{"formula": "As1 B2 In1 Sb2", "sg": "Imm2, No. 44", "xc": "DFT-PBEsol", "ρ_calc [g/cm3]": 6.068, "average nearest-neighbor distance ⟨dNN⟩ [angstrom]": 2.240, "lattice parameter a [angstrom]": 3.850, "unit-cell edge length b [angstrom]": 11.47, "lattice parameter c [angstrom]": 5.637, "avg. NN distance at the B site (4 neighbors) [angstrom]": 2.258}